Task: estimate the DD-RSH-CAM result for In3AlN4 in Pmm2.
Answer: calculated widest gap near the Fermi level 1.360 eV and calculated gap between filled and empty levels 1.360 eV

Task: estimate the HSE result for a neutral La vacancy (V_La) (next to 3 Al and 4 Si) in La2AlSi in Amm2, #38 (48-atom cell).
Answer: density of states within about 0.4 eV of the Fermi level 0.622 states/eV per atom

Task: estimate the r²SCAN+D3(BJ) result for In replacing S (In_S) in beta-GaS in P63/mmc, #194 (1 in 16).
Answer: lattice constant a 3.553 Å, lattice constant c 16.62 Å, mean distance from the doped site to its 3 nearest neighbours 3.168 Å and change in volume per atom 5.938 %

Q: What does RS-DDH give for S replacing Br (S_Br) in Sr2H2BrI in P4mm, #99 (1 in 4)?
A: The calculated widest gap near the Fermi level is 2.682 eV, the calculated gap between filled and empty levels is 2.145 eV, the net spin moment of the cell is 1 μB and the largest spin moment on one atom is 0.482 μB.